Calculated properties

| formula | case | method | remark | result |
|---|---|---|---|---|
| wurtzite AlN with Ca on 2.08% of the cation sites and O on 2.08% of the anion sites | stress-free, one quasi-random Al47CaN47O cell | LDA | not checked against measurements | unit-cell edge length a 3.101 Å; unit-cell edge c 4.952 Å |
| amorphous InGaZnO4 with a low mass density of 4.75 g cm⁻³ | O atom (bonded to 2 In, 1 Ga and 1 Zn at 1.93 to 2.26 Å), defect-free, quenched sample 7 | r2SCAN | such values missed their lab check; a learned potential made the glass | electric quadrupole coupling constant C_Q of the O-17 nucleus 2.29 MHz; electric-field-gradient (EFG) asymmetry η 0.67 |
| hydrogen-terminated Si(001)-2×1 surface | reaction SiH3CH3(g) + H* → SiH2CH3* + H2(g) (exchange with a surface group; the two bonds swap partners) at a surface Ge atom next to Si, 2.36 nm² cell | transition-state theory on HSE06-D3(BJ)//r2SCAN+rVV10 with a ωB97M-V cluster correction | not checked against measurements | base-10 logarithm of the forward reaction rate (s⁻¹ per vacant site) for the gaseous reactant at 1 Torr and 400 °C -12.0; base-10 logarithm of the forward reaction rate (s⁻¹ per vacant site) for the gaseous reactant at 1 Torr and 600 °C -8.4; base-10 logarithm of the forward reaction rate (s⁻¹ per vacant site) for the gaseous reactant at 1 Torr and 800 °C -6.1; base-10 logarithm of the forward reaction rate (s⁻¹ per vacant site) for the gaseous reactant at 1 Torr and 1000 °C -4.5; log_10 k(400 °C) for barrier crossing by the adsorbed reactant (k in s⁻¹) -4.1; log_10 k(600 °C) for barrier crossing by the adsorbed reactant (k in s⁻¹) -0.1 |
| Mo(110) clean surface | reaction SiMe3(NMe2) → SiMe3* + NMe2* (dissociative adsorption), 1.12 nm² cell | RPBE//r2SCAN+rVV10 | not checked against measurements | adsorption energy of the reactant before it reacts (negative values mean binding) 0.53 eV; energy change on going from the separated reactants to the product -0.32 eV |